First-principles data

1. V_O + NH complex near the a-Al₂O₃/a-InGaZnO₄ interface, 0.7 Å from interface 2 on the amorphous InGaZnO₄ side: HISS (remark: one site in one model; a lower structure may be missing; the passivant doesn't stay bonded at the defect; includes a wider rearrangement of the stack; an unsure charge correction; not checked against measurements) NH binding energy referenced to the free radical (EF at the valence band edge EV of amorphous InGaZnO₄, positive if favorable) 8.15 eV
2. an O vacancy with added NH near the interface of orthorhombic Hf0.5Zr0.5O2(100) on amorphous SiO2, 0.3 Å into the orthorhombic Hf0.5Zr0.5O2 from interface 1: DFT-HSE06 (remark: one site in one model; the passivant doesn't stay bonded at the defect; includes a wider rearrangement of the stack; its depth differs with its charge; not checked against measurements) binding energy (positive if bound) relative to a free NH radical (Fermi level at the VBM of orthorhombic Hf0.5Zr0.5O2) 7.92 eV